Simulation summary

According to HSE12, the (110) surface of LaY3In2 (Pmc21) (14.0 Å film) (remark: doubtful: it includes the strain energy of another functional's geometry) has a surface energy of 1.06 J/m2.